DFT results

monoclinic PbZrP2O8 in C2/m; HSE06+BSE; binding energy of the lowest Q = 0 exciton 1.021 eV; lowest bright exciton energy 5.028 eV; index of refraction at 589 nm (excitons included) 1.938
tetragonal calcium zirconium oxide in I4/mcm, on the lattice of SrZrO3; HSE06+BSE; binding energy of the lowest Q = 0 exciton 0.480 eV; index of refraction at 589 nm (excitons included) 2.183; vs lab value: unstrained CaZrO3 (orthorhombic perovskite, Pnma): refractive index 2.05 (at 589 nm, least principal value)
zircon-type hafnium orthosilicate, -1% uniaxial strain along [001]; HSE06+BSE (remark: doubtful: the k-points may have missed a band edge, or a crossing of bands); binding energy of the lowest Q = 0 exciton 1.077 eV
monoclinic C2H6Zn in P2_1/c, at 2 GPa; HSE06+BSE; binding energy of the lowest Q = 0 exciton 1.242 eV; lowest bright exciton energy 4.795 eV; index of refraction at 589 nm (excitons included) 1.962
2H-copper(I) aluminate in P6_3/mmc; HSE06+BSE; binding energy of the lowest Q = 0 exciton 0.607 eV; lowest bright exciton energy 3.584 eV; E_onset (α = 10 μm⁻¹) 3.358 eV; optical reflectivity at a wavelength of 589 nm 17.81 %; real refractive index (589 nm) 2.460
C6H5N3OS in P21, at 4 GPa; HSE06+BSE; binding energy of the lowest Q = 0 exciton 1.929 eV; lowest bright exciton energy 2.598 eV
LuGaCl6 in C2; HSE06+BSE (remark: doubtful); binding energy of the lowest Q = 0 exciton 1.554 eV; lowest bright exciton energy 3.894 eV; E_onset (α = 10 μm⁻¹) 3.784 eV; optical reflectivity at a wavelength of 589 nm 9.781 %; real refractive index (589 nm) 1.910
trigonal CsKSeF6 in P312; HSE06+BSE; binding energy of the lowest Q = 0 exciton 2.453 eV; lowest bright exciton energy 3.409 eV; E_onset (α = 10 μm⁻¹) 3.337 eV; optical reflectivity at a wavelength of 589 nm 5.201 %; real refractive index (589 nm) 1.591
orthorhombic lanthanum trifluoride in Pmmn; HSE06+BSE (remark: doubtful); binding energy of the lowest Q = 0 exciton 1.418 eV; lowest bright exciton energy 7.878 eV; index of refraction at 589 nm (excitons included) 1.669; vs lab value: LaF3 (P-3c1): refractive index 1.639 (single crystal, at 325 nm, 300 K)
orthorhombic PbH3F in Pnma; HSE06+BSE; binding energy of the lowest Q = 0 exciton 1.163 eV; index of refraction at 589 nm (excitons included) 1.880
A-type gadolinium(III) oxide, +1.8% shear strain between [11-20] and [1-100]; HSE06+BSE (remark: doubtful); binding energy of the lowest Q = 0 exciton 0.784 eV; index of refraction at 589 nm (excitons included) 2.100; vs lab value: unstrained Gd2O3 (Ia-3): refractive index 1.82 (at 5000 nm)
Ca2Ti2SnO8 in C2/m; HSE06+BSE; binding energy of the lowest Q = 0 exciton 1.345 eV; lowest bright exciton energy 3.702 eV; index of refraction at 589 nm (excitons included) 2.081